Computed values

[RPBE//rev-vdW-DF2] the reaction Ru(tmm)(CO)3(g) + 2 O3(g) → Ru(s) + 2 CO2(g) + 5 CO(g) + 3 H2(g), tmm: trimethylenemethane (remark: this method missed its lab check, putting depositions too far uphill): reaction energy from total electronic energies = -10.30 eV, reaction free energy at 200 °C with each gas at 1 bar = -15.63 eV, reaction free energy at 300 °C with each gas at 1 bar = -16.59 eV, reaction free energy at 400 °C with each gas at 1 bar = -17.55 eV
[r²SCAN+rVV10//rev-vdW-DF2] the reaction Mo(C6H6)(CO)3(g) + 6 HCOOH(g) → Mo(s) + 15 CO(g) + 9 H2(g) (remark: this method missed its lab check, putting depositions too far uphill): reaction energy from total electronic energies = 18.52 eV, reaction free energy at 200 °C with each gas at 1 bar = 4.51 eV, reaction free energy at 300 °C with each gas at 1 bar = 2.13 eV, reaction free energy at 400 °C with each gas at 1 bar = -0.26 eV